Calculated properties

1. Sn2SiGe5 (space group P-42m): DFT (r2SCAN) density of states within about 0.4 eV of the Fermi energy 0.036 states/eV per atom, ΔE$_{mix}$ vs. P-43m Si$_3$Ge$_5$ and P-43m Sn$_3$Ge$_5$ 26.74 meV/atom
2. Zn$_3$PbSn$_2$As$_3$P$_3$ (space group Pmm2): DFT-PBE density of states within about 0.4 eV of the Fermi energy 0.064 states/eV per atom, ΔE$_{mix}$ vs. P-4m2 Zn$_3$PbSn$_2$P$_6$ and P-4m2 Zn$_3$PbSn$_2$As$_6$ 7.348 meV/atom
3. HfZrNbN$_3$ (space group Imm2), Nb$_\text{Hf}$ (q = 0), periodic cell with 30 atoms: r2SCAN+D3(BJ)-ATM density of states within about 0.4 eV of the Fermi energy 0.307 states/eV per atom
4. alpha-zirconium monosilicide (space group Pnma), V$_\text{Si}$ (q = 0), periodic cell with 32 atoms: DFT (r2SCAN) density of states within about 0.4 eV of the Fermi energy 0.417 states/eV per atom
5. PtNiTe$_2$ (space group R3m), Te$_\text{i}$ (q = 0), periodic cell with 28 atoms: PBE+D3(BJ) density of states within about 0.4 eV of the Fermi energy 0.498 states/eV per atom
6. Hf$_2$S$_3$Te (space group P3m1), V$_\text{S}$ (q = 0) (site 2 of 3), periodic cell with 24 atoms: PBE+D3(BJ) density of states within about 0.4 eV of the Fermi energy 0.348 states/eV per atom
7. Hf$_2$Ta$_3$C$_5$ (space group C2/m), V$_\text{Ta}$ (q = 0) (site 1 of 2), periodic cell with 30 atoms: DFT-PBE density of states within about 0.4 eV of the Fermi energy 0.269 states/eV per atom
8. AgCuIn$_4$ (space group I422), Pt$_\text{Ag}$, 1 in every 4 substituted: DFT (r2SCAN) density of states within about 0.4 eV of the Fermi energy 0.374 states/eV per atom
9. Ba$_4$Sn$_2$TiRuO$_{12}$ (space group I4/mmm): DFT-PBEsol (remark: doubtful) density of states within about 0.4 eV of the Fermi energy 0.182 states/eV per atom, spin polarization around the Fermi energy -75.21 %, maximum local spin moment 1.336 μ_B
10. NbWS$_2$Se$_2$ (space group Pm), P$_\text{S}$ (site 1 of 4), 25% P doping: DFT (LDA) (remark: doubtful: the cells may differ in a second way, such as a distortion that only some of them made, so their differences needn't come from the stated change) density of states within about 0.4 eV of the Fermi energy 0.491 states/eV per atom
11. PdIrGe (space group Pm): revTPSS density of states within about 0.4 eV of the Fermi energy 0.588 states/eV per atom
12. IrWO$_5$ (space group Amm2), Li$_\text{i}$ (q = 0), periodic cell with 28 atoms: vdW-DF2 density of states within about 0.4 eV of the Fermi energy 0.282 states/eV per atom